{"compound": "Ca3N2", "space_group": "R-3c", "method": "DFT-HSE06", "calculated band gap Eg [eV]": 1.72, "expt.": "Ca3N2 (α, anti-bixbyite, Ia-3): band gap = 1.55 eV"}
{"compound": "Ag2Ga7Sr3", "space_group": "R-3m", "method": "DFT-r2SCAN", "ε1 at 633 nm": -12, "ε2 at 633 nm": 20}
{"compound": "Mn2RhO6", "space_group": "P-31m", "method": "DFT-HSE06", "maximum absolute local magnetic moment on Mn (atomic-sphere integration) [μB]": 2.71, "maximum absolute local magnetic moment on Rh (atomic-sphere integration) [μB]": 0.58}
{"compound": "AmF7Si", "space_group": "P21", "method": "r2SCAN shifted to the HSE06 gap", "direct absorption edge (α = 1 μm⁻¹) [eV]": 3.71, "calculated absorption onset relative to the band gap [eV]": 0.00, "direct absorption edge (α = 10 μm⁻¹) [eV]": 8.52, "coefficient of direct absorption for 589 nm light [per μm]": 0.00, "maximum theoretical PV efficiency for a 0.5-micrometer-thick absorber (direct absorption only) [%]": 0.5}
{"compound": "Ga2PdTb", "space_group": "Cmcm", "method": "DFT-r2SCAN", "remark": "metallic, and in good metals electrons carry most of the heat", "Pugh ratio (K/G)": 1.98, "compressional wave velocity [km/s]": 4.43, "transverse sound velocity [km/s]": 2.43, "mean sound velocity vm [km/s]": 2.71, "Debye temperature TD [K]": 306, "κ_min [W/m·K]": 0.74}
{"compound": "AlNb", "space_group": "P4/mmm", "method": "DFT-r2SCAN", "average net Bader charge per Nb atom [e]": 0.05, "average net Bader charge per Al atom [e]": -0.05}
{"compound": "CoPdSc2", "space_group": "Fm-3m", "method": "DFT-r2SCAN", "ε1 at 633 nm": -4.2, "ε2 at 633 nm": 13}
{"compound": "HfIrNiPt", "space_group": "Pmmm", "method": "DFT-r2SCAN", "occupation n_5d per Hf atom": 3.1, "centre of gravity of the occupied Hf 5d states with respect to the Fermi energy [eV]": -3.59, "occupation n_3d per Ni atom": 8.8, "centre of gravity of the occupied Ni 3d states with respect to the Fermi energy [eV]": -1.92, "occupation n_5d per Ir atom": 8.0, "centre of gravity of the occupied Ir 5d states with respect to the Fermi energy [eV]": -2.99}
{"compound": "Cu13Si2", "space_group": "P-1", "method": "DFT-r2SCAN", "elastic constant C11 [GPa]": 259, "elastic constant C12 [GPa]": 110, "elastic constant C13 [GPa]": 128, "elastic constant C22 [GPa]": 277, "elastic constant C23 [GPa]": 100, "elastic constant C33 [GPa]": 259}
{"compound": "B4Nb3", "space_group": "Immm", "method": "DFT-r2SCAN", "Nb 4d partial density of states at the Fermi level per eV per Nb atom": 0.54, "B 2p partial density of states at the Fermi level per eV per B atom": 0.067}
{"compound": "Li2MgHfO4", "space_group": "I-4m2", "method": "r2SCAN shifted to the HSE06 gap", "refractive index perpendicular to the c axis at 589 nm": 1.85, "RI at 589 nm (along c)": 1.91}
{"compound": "Cr2LiO12P3", "space_group": "Cc", "method": "r2SCAN+U", "calculated smallest direct gap [eV]": 0.26}